DFT results

At the RPBE + transition-state theory with r²SCAN vibrations level, the Si adatom on Si-terminated I4/mmm Pt2Si(001) (ideal cut, lowest-energy termination) (remark: the same calculation in r2SCAN missed its lab check on pure metals' adatoms; this ideal face wouldn't be stable in equilibrium) shows a decimal logarithm of the defect diffusivity in cm²/s at 300 °C of -4.8, a lg(δD) for surface mass transport, δD in cm³/s, T = 100 °C, stoichiometric crystal of -37.5, a lg(δD) for surface mass transport, δD in cm³/s, T = 300 °C, stoichiometric crystal of -28.1 and a lg(δD) for surface mass transport, δD in cm³/s, T = 400 °C, stoichiometric crystal of -25.5.